Simulation summary

MnP-type NiSi [Pnma], P on Ni's site by DFT-PBEsol (remark: not checked against measurements) => trace of the relaxation volume tensor 7.7 Å^3, strain derivative of the formation energy under tensile biaxial strain in the (001) plane -5 meV/%, strain coefficient of the formation energy for uniaxial stress along [100], tension positive 70 meV/%
rhodium aluminide [Pm$\bar{3}$m, no. 221], C diffusing interstitially, highest saddle point along the three-dimensional migration path, C adjacent to 4 Al and 2 Rh by DFT (r2SCAN) (remark: rough, from a coarse k-mesh) => trace of the relaxation volume tensor 12.1 Å^3
silicon, Ga on a lattice site complexed with Ga on a lattice site, most stable geometry for each charge state by hybrid DFT (HSE06) => relaxation volume of the defect with charge -1, electron chemical potential at the VBM 7.5 Å^3, V$_{rel}$ (q = -1, E$_F$ = CBM) 10.3 Å^3, gradient of formation energy against tensile biaxial strain, (001) plane, charge -1, p-type limit (E$_F$ at VBM) -57 meV/%, rate of change of the formation energy with uniaxial-stress tensile strain along [110], q = -1, Fermi energy at the valence band edge, lowest value over orientations -52 meV/%, maximum strain derivative of the defect formation energy over orientations, uniaxial tension along [110], charge state -1, Fermi level at the VBM -2 meV/%
aluminum nitride, O incorporated on the N sublattice complexed with Ge incorporated on the Al sublattice, most stable geometry for each charge state by hybrid DFT (HSE06) (remark: not checked against measurements) => relaxation volume of the defect with charge -2, electron chemical potential at the VBM 13.3 Å^3, V$_{rel}$ (q = -2, E$_F$ = CBM) -0.7 Å^3, gradient of formation energy against tensile biaxial strain, (001) plane, charge -2, p-type limit (E$_F$ at VBM) -379 meV/%, rate of change of the formation energy with uniaxial-stress tensile strain along [100], q = -2, Fermi energy at the valence band edge, lowest value over orientations -155 meV/%, maximum strain derivative of the defect formation energy over orientations, uniaxial tension along [100], charge state -2, Fermi level at the VBM -94 meV/%
theta-CuAl2 [I4/mcm], Ir on Al's site by RPBE (remark: not checked against measurements) => trace of the relaxation volume tensor -5.6 Å^3, strain derivative of the formation energy under tensile biaxial strain in the (001) plane -30 meV/%, strain coefficient of the formation energy for uniaxial stress along [100], tension positive -10 meV/%
hafnium oxide [Pca2$_1$, no. 29], Ru interstitial, lowest-energy structure on the migration pathway by hybrid DFT (HSE06) (remark: a rival form or path lies close; not checked against measurements) => relaxation volume of the defect with charge +1, electron chemical potential at the VBM 17.4 Å^3, V$_{rel}$ (q = +1, E$_F$ = CBM) 18.8 Å^3
MgO [Fm-3m], vacancy of Mg next to a vacancy of Mg, in its lowest form at each charge by HSEsol (remark: not checked against measurements) => relaxation volume of the defect with charge -2, electron chemical potential at the VBM 6.5 Å^3, V$_{rel}$ (q = -2, E$_F$ = CBM) -13.8 Å^3
Al$_3$Li [Pm$\bar{3}$m, no. 221], Al_Li antisite paired with an Li interstitial, lowest-energy structure identified by DFT (r2SCAN) => relaxation volume V$_{rel}$ calculated with a supercell of 108 lattice sites 16.4 Å^3, Bader charge on the Al antisite 0.14 e, QTAIM charge of the Li interstitial atom 0.79 e